Y$_{3}$Zr$_{2}$N$_{4}$ (C2/m) by phonons alone in PBEsol, at 300 K -> 300 K mean free path of conduction electrons 6.6 nm